DFT results

Crystal; Space group; Functional; Shear modulus [GPa]; Young's modulus [GPa]
orthorhombic Ag2Cl2I; Immm, #71; r²SCAN; 9; 23
TiTe; Pnma; r²SCAN; 46; 106
orthorhombic CoPZr; Pnma, #62; r2SCAN+rVV10; 127; 317
monoclinic K2Mg3S4; P2/c, #13; r²SCAN; 8; 22
orthorhombic C2CoTh; Amm2, #38; r²SCAN; 98; 251
spinel copper cobalt sulfide; -; r²SCAN; 49; 129
tetragonal Cu4LaPd8; I4/mmm, #139; r²SCAN; 51; 137
Hf4GaC3; P63/mmc; r²SCAN; 143.9; 342